DFT results

r²SCAN+rVV10 with HSE06 band edges predicts that I4/mcm Mo5Si3(110)/P63/mmc GaSe(0001) (remark: this method failed a lab check: a barrier's change between two metals on one substrate) has an n-SBH of 0.51 eV and a p-SBH of 1.28 eV.